Compound, Symmetry, System, Functional, VBM depth below vacuum [eV], experiment
orthorhombic Nb2O5, "Pmmn, No. 59", "(010)-oriented surface, film 12.9 angstroms in thickness", PW91, 5.85, Nb2O5 (phase not stated): ionisation energy = 7.79 eV